DFT results

Au4Ag3Pt (space group I4/mmm) by r²SCAN → volume per atom 17.1 Å³/atom
Ag2Te (space group P4/nmm) by r²SCAN → calculated energy band gap 0.00 eV [expt.: Ag2Te (P21/c): band gap = 0.06 eV (bulk)]
RhBa3O5 (space group P4/mbm) by r²SCAN → average Ba Bader charge 1.56 e, average Rh Bader charge 1.27 e, average O Bader charge -1.19 e
PdF5 (space group C2/c) by r2SCAN+rVV10 → mh at 10° to [100] 5.3 m_e, hole effective mass at 10° from the normal to the ab plane 7.5 m_e, effective mass of holes in the b direction 8.2 m_e
Bi3TlO4Cl2 (space group Amm2) by r²SCAN → r²SCAN bandgap excluding SOC 1.93 eV
Co2FeHf4 (space group R-3m) by r²SCAN → average QTAIM atomic volume of Hf 15.6 Å^3, average QTAIM atomic volume of Fe 16.6 Å^3, average QTAIM atomic volume of Co 20.6 Å^3
Ti3Cr2Si3 (space group P63/mcm) by r²SCAN → interband part of Im ε(ω) at a photon energy of 0.5 eV 54, interband part of Im ε(ω) at a photon energy of 0.75 eV 36, interband part of Im ε(ω) at a photon energy of 1 eV 30, interband part of Im ε(ω) at a photon energy of 1.25 eV 27, interband part of Im ε(ω) at a photon energy of 1.5 eV 30, interband part of Im ε(ω) at a photon energy of 2 eV 25
ErAuPb (space group F-43m) by r²SCAN → N(EF) with SOC 0.06 per eV per atom
InZnPdNi (space group F-43m) by r²SCAN → bulk modulus 147 GPa
Co12Hf2P7 (space group P-6) by r²SCAN (remark: metallic, and in good metals electrons carry most of the heat) → B/G ratio 1.97, speed of sound (longitudinal) 6.66 km/s, shear wave velocity 3.66 km/s, Debye sound velocity vD 4.08 km/s, characteristic Debye temperature Θ 541 K, κph,min 1.5 W/mK
Zn2Ni3Sr2 (space group C2/m) by r²SCAN → spectral reflectance R(λ) at 450 nm 54 %, spectral reflectance R(λ) at 550 nm 55 %, spectral reflectance R(λ) at 633 nm 56 %, spectral reflectance R(λ) at 650 nm 57 %
MnCl4 (space group P2/c) by r2SCAN+U+rVV10 → calculated direct gap Eg^dir 0.84 eV
In4Rh5Ti (space group P4/mmm) by r²SCAN → Ti–Rh nearest-neighbor distance 2.64 Å, Rh–In nearest-neighbor distance 2.77 Å
AuPtSrBa (space group P3m1) by r²SCAN → Vzz(Ba) 11.6 ×10²¹ V/m², barium electric field gradient (EFG) asymmetry parameter 0.00, magnitude of CQ(Ba) 66.0 MHz, max. NQR freq. (Ba) 33.0 MHz, Vzz(Sr) 6.85 ×10²¹ V/m², strontium electric field gradient (EFG) asymmetry parameter 0.00
CuTlSb2S4 (space group Cmcm) by r²SCAN → ΔE_hull 74 meV per atom, cohesive energy per atom 3.16 eV atom⁻¹, volumetric mass density 5.68 g/cm^3, formation energy with SOC -0.272 eV atom⁻¹
AgB3O5 (space group Pna21) by r²SCAN → dE_g/dP 15.5 meV/GPa, calculated derivative of the band gap with respect to ln V -1.97 eV, calculated slope of the minimum direct gap vs. ln(V/V0) -3.78 eV, bulk modulus under hydrostatic loading 127 GPa